Calculated properties

Compound, Space group, Case, Functional, Remark, ²⁷Al isotropic hyperfine coupling constant [MHz], ²⁷Al anisotropic hyperfine constant b (A∥ = a + 2b) [MHz]
wurtzite AlN, P63mc, "Sb on N's site, charge +1, spin 1/2, about C3v symmetry, nucleus: Al with 4 N at 1.85 to 1.95 Å and 1 Al at 2.61 Å, 4.73 Å from the atom with the most spin, mean of 3 alike", PBEsol on HSE06 geometries, the isotropic part lacks core polarization, 9.74, 1.77